With r2SCAN+rVV10, we obtain for a surface O atom (bonded to 3 Hf, and to Ti of the adsorbate; 2.7 Å below the adsorbate-free surface's top heavy atom) beside intact adsorbed Ti(OMe)4 on amorphous HfO2 with 6.7 OH per nm² (coverage 0.84 per nm²) (remark: one small patch, and a learned potential made the glass; a bond of the surface opens) a distance from O to its nearest bonded Hf neighbour of 2.13 Å, a d_max(O–Hf) of 2.16 Å and a surface–adsorbate O–Ti bond length of 2.04 Å.
Calculations on O-deficient site (V_O) with added N close to the a-Al2O3/a-InGa3Zn2O8 interface (4.9 Å into the amorphous InGa3Zn2O8 from interface 1) with TASK (remark: one site in one model; one charge is only metastable; the glass itself may hold the carrier; the defect moves or rebonds away from this site; a nearby site is lower; a lower state of another sort isn't counted; includes a wider rearrangement of the stack; its depth differs with its charge; the same calculation in HSE06 missed its lab check) yield a thermodynamic transition level ε(+5/+3) relative to the valence band maximum of amorphous InGa3Zn2O8 of -0.01 eV.
With r2SCAN on HSE06 geometries, we obtain for the (Na_i–N_O) defect complex in alpha-quartz SiO2 (charge -1, spin 1/2, about C1 symmetry, nucleus: O with 2 Si at 1.59 to 1.76 Å and 1 Na at 2.27 Å, 1.76 Å from the atom with the most spin) (remark: this charge is never the stable one; in a test radical the isotropic part was over 25% off the all-electron value) a ¹⁷O A_iso of -172 MHz and a uniaxial hyperfine constant b of the oxygen-17 nucleus (A∥ = a + 2b) of -16.1 MHz.
Calculations on surface-bound SiF2 on (210)-oriented HfSi (silicon termination, axial lengths b < c < a) with r2SCAN+rVV10//rev-vdW-DF2 (remark: the same calculation in rev-vdW-DF2 missed its lab check) yield an adsorption energy, with more negative values meaning stronger binding of -2.23 eV and a formation energy w.r.t. HF(g) + SiH4(g) + H2(g) of -3.09 eV.